Calculated properties

## Sr2Pt3GeSi4 (space group P-4m2)
r²SCAN results
density of states at the Fermi energy including spin-orbit interaction: 0.37 per eV per atom

## Pd6In2H (space group Fm-3m)
r²SCAN results
imaginary dielectric function ε_2 (interband only) at 3 eV: 9.7
imaginary dielectric function ε_2 (interband only) at 5 eV: 4.9

## SnW3(PO4)6 (space group P1)
r2SCAN+U results
DOS effective mass m_d* of the conduction band: 4.5 m_e
effective density of states in the conduction band at 300 K: 2.4e+20 per cm³
energy difference from the first conduction band to the next with the same spin: 0.01 eV
spin splitting between the conduction band edges: 0.57 eV
valence-band hole effective mass: 29 m_e
valence-band density-of-states effective mass: 10 m_e

## VOBr (space group Pmmn)
r2SCAN+U+rVV10 results
net magnetization: 0.0 Bohr magnetons per atom

## AlTa4Se8 (space group F-43m)
r²SCAN results
V_zz at the Al nucleus: 0.00 ×10²¹ V/m²
V_zz at the Ta nucleus: 3.59 ×10²¹ V/m²
quadrupole asymmetry parameter for tantalum: 0.00
magnitude of the Ta quadrupole coupling constant: 275 MHz
highest pure quadrupole resonance frequency of tantalum: 59.0 MHz

## C9H18F3O3STe2 (space group P-1)
r2SCAN+rVV10 results
V_zz at the S nucleus: 2.61 ×10²¹ V/m²
quadrupole asymmetry parameter for sulfur: 0.09
magnitude of the S quadrupole coupling constant: 4.38 MHz
highest pure quadrupole resonance frequency of sulfur: 2.19 MHz

## Ni15Al4Ge (space group P4/mmm)
r²SCAN results
per-atom electron population of the occupied Ni(3d) states: 8.9
DOS-weighted average of E − E_F over occupied Ni 3d states: -2.07 eV
per-atom electron population of the occupied Al(3p) states: 2.4
DOS-weighted average of E − E_F over occupied Al 3p states: -4.37 eV
per-atom electron population of the occupied Ge(4s) states: 1.5
DOS-weighted average of E − E_F over occupied Ge 4s states: -9.71 eV

## CaMn(SO4)2 (space group C2/m)
HSE results
calculated smallest direct gap: 6.21 eV